First-principles data

At the DFT-HSE06 level, Cd on Ga's site next to Mg on Ga's site in zinc-blende GaP [F-43m] (charge -1, spin 1/2, about Cs symmetry, nucleus: P with 2 Ga at 2.30 to 2.31 Å, 1 Mg at 2.49 Å and 1 Cd at 2.52 Å, with the most spin) (remark: the isotropic part lacks core polarization) shows an isotropic ³¹P hyperfine coupling a of 64.9 MHz and an axial ³¹P hyperfine coupling b (A∥ = a + 2b) of 131 MHz.